DFT results

| Compound | System | Method | Remark | Initial-state O 1s binding-energy shift (relative to its element's mean in the defect-free film) [eV] | Initial-state O 1s binding-energy shift (relative to the same atom without the defect) [eV] |
|---|---|---|---|---|---|
| amorphous In-Ga oxide (In:Ga = 1:5) | O atom (bonded to 2 In and 1 Ga; 3.84 Å from the defect) at interstitial H (charge -1; as H on metal; nearest metals Ga at 1.5 Å, Ga at 2.2 Å, Ga at 2.6 Å, Ga at 3.2 Å and Ga at 3.3 Å) | r2SCAN meta-GGA | not checked against measurements; a learned potential made the glass; usually not the lowest form at this charge; without the cell's charged background, about 0.2 eV higher per unit of positive charge; with the core hole its sign may differ | -0.85 | 0.05 |
| amorphous In-Ga mixed oxide with a molar In-to-Ga ratio of 2:1 | O atom (bonded to 3 In and 1 Ga; to 2 In and 1 Ga without the defect; 3.42 Å from the defect) at an O vacancy holding one H (charge -1; as H on metal; the missing O was bonded to 3 In and 1 Ga; nearest metals In at 1.9 Å, Ga at 2.1 Å, In at 2.1 Å, In at 2.6 Å and In at 3.3 Å) | r2SCAN meta-GGA | not checked against measurements; a learned potential made the glass; the structure isn't a minimum in HSE06; it may ionize in a larger cell; metals trap two of the electrons, and in HSE06 such forms are almost never as stable as charge +1; without the cell's charged background, about 0.2 eV higher per unit of positive charge; with the core hole its sign may differ | -0.25 | 0.12 |